First-principles data

Task: estimate the r2SCAN result for MgRh₂P [Pnma].
Answer: spectral reflectance R(λ) at 450 nm 39 %, spectral reflectance R(λ) at 550 nm 46 %, spectral reflectance R(λ) at 633 nm 50 % and spectral reflectance R(λ) at 650 nm 51 %

Q: What does r2SCAN give for Sc₂ZrZnN [P4/mmm]?
A: The imaginary part of the dielectric constant due to interband transitions at 3 eV is 12 and the imaginary part of the dielectric constant due to interband transitions at 5 eV is 5.9.

Q: What does r2SCAN give for Y₂Ir₃Al₉ [Cmcm]?
A: The unscreened Drude plasma energy is 3.39 eV, the lowest unscreened intraband plasma energy over electric-field directions is 2.38 eV, the lowest bulk plasmon energy is 17.77 eV, the αs (opaque sample) is 53 %, the light transmittance τv of a 10 nm layer is 23 % and the bandwidth of hyperbolic dispersion is 0.00 eV.

Q: What does r2SCAN give for Ca₂Ir₃AuGe₄ [P4̄m2]?
A: The spectral reflectance R(λ) at 450 nm is 46 %, the spectral reflectance R(λ) at 550 nm is 54 %, the spectral reflectance R(λ) at 633 nm is 68 % and the spectral reflectance R(λ) at 650 nm is 70 %.

Task: estimate the r2SCAN shifted to the HSE06 gap result for Ba₃Pb₂(BO₃)₃Br [C222₁].
Answer: static refractive index n(0) 1.93, high-frequency dielectric constant 3.71, real part of the complex refractive index at 589 nm 1.97, optical birefringence (λ → ∞) 0.008, birefringence value (Δn) at λ = 589 nm 0.010 and νd 28

Q: What does r2SCAN give for Ca₂MgIn₃ [Fmmm]?
A: The enthalpy of formation is -0.47 eV/atom.

Task: estimate the r2SCAN result for Li₂ThP₂ [P3̄m1].
Answer: energy above the convex hull 0.0 meV atom⁻¹, E_coh 4.40 eV/atom, crystal density 4.92 g/cm³ and formation energy E_f calculated with spin–orbit coupling (SOC) -1.231 eV/atom

Q: What does r2SCAN give for ScHfSn₄ [Amm2]?
A: The number of electrons in occupied 5p states per Sn atom is 2.7 and the tin 5p band centre (filled states only, Fermi level at zero) is -3.32 eV.

Q: What does r2SCAN+U+rVV10 give for KCoMn₂Br₈ [P2/m]?
A: The enthalpy of formation is -1.05 eV/atom.

Q: What does r2SCAN give for PdCuZn₂ [P4/mmm]?
A: The crystal density is 9.44 g/cm³.

Task: estimate the r2SCAN result for AuTi₄N₂S [P6̄m2].
Answer: enthalpy of formation -1.48 eV/atom

Q: What does r2SCAN give for Sc₂Au₆Zn [P4₂/mnm]?
A: The imaginary part of the dielectric constant due to interband transitions at 3 eV is 9.3 and the imaginary part of the dielectric constant due to interband transitions at 5 eV is 8.9.

Task: estimate the r2SCAN+rVV10 result for Cs3Pb2Br4Cl3 [Imm2].
Answer: me* (DOS) 0.93 m_0, CB effective density of states at room temperature 2.3e+19 cm⁻³, energy difference between the first and second conduction bands 0.16 eV, hole eff. mass 0.35 m_0, hole density-of-states effective mass 0.77 m_0 and Nv at room temperature 1.7e+19 cm⁻³

Task: estimate the r2SCAN result for Fr₂Be₃S₄ [Ibam].
Answer: E(VB) − E(VB−1) 0.00 eV

Task: estimate the r2SCAN+U result for La4CoO8 [C2/c].
Answer: stiffness matrix element C44 66.9 GPa, stiffness matrix element C55 67.2 GPa, stiffness matrix element C66 51.3 GPa, stiffness matrix element C15 -8.1 GPa, stiffness matrix element C25 1.1 GPa and stiffness matrix element C35 -7.6 GPa

Q: What does r2SCAN give for Sr₂Au₃In₄Bi [P4̄m2]?
A: The density of electronic states at εF is 0.32 per eV per atom.